{"formula": "rock salt magnesia", "case": "N–N defect pair (N_{O}–N_{O}), charge -1, spin 1/2, about D2h symmetry, nucleus: Mg with 1 N at 2.09 Å and 5 O at 2.12 to 2.14 Å, 2.09 Å from the atom with the most spin, mean of 4 alike", "xc": "DD-PBE0 on HSE06 geometries", "quadrupole coupling eQVzz/h of ²⁵Mg [MHz]": -7.37, "net spin on the atom (in its Voronoi cell) [electrons]": -0.002}
{"formula": "alpha-aluminum oxide", "case": "Mg–Si defect pair (Mg_{Al}–Si_{Al}), charge -1, spin 1/2, about C1 symmetry, nucleus: Mg with 6 O at 1.94 to 2.09 Å, part of the defect, 3.11 Å from the atom with the most spin", "xc": "PBEsol on HSE06 geometries", "remark": "this charge is never the stable one", "quadrupole coupling eQVzz/h of ²⁵Mg [MHz]": 3.32, "net spin on the atom (in its Voronoi cell) [electrons]": 0.001}
{"formula": "cubic diamond (carbon)", "case": "Al–Mg defect pair (Al_{C}–Mg_{C}), charge +1, spin 1, about C3v symmetry, nucleus: Mg with 6 C at 1.99 to 2.25 Å and 1 Al at 2.12 Å, part of the defect, 1.99 Å from the atom with the most spin", "xc": "DD-PBE0 on HSE06 geometries", "quadrupole coupling eQVzz/h of ²⁵Mg [MHz]": -10.5, "net spin on the atom (in its Voronoi cell) [electrons]": 0.100}
{"formula": "monoclinic hafnia", "sg": "P2₁/c, no. 14", "case": "F–Mg defect pair (F_{O}–Mg_{Hf}), charge 0, spin 1/2, on the O site with 3 Hf at a mean 2.08 Å, about C1 symmetry, nucleus: Mg with 1 F at 2.07 Å and 6 O at 2.13 to 2.40 Å, part of the defect, 2.17 Å from the atom with the most spin", "xc": "PBEsol on HSE06 geometries", "remark": "this charge is never the stable one", "quadrupole coupling eQVzz/h of ²⁵Mg [MHz]": -3.98, "net spin on the atom (in its Voronoi cell) [electrons]": -0.002}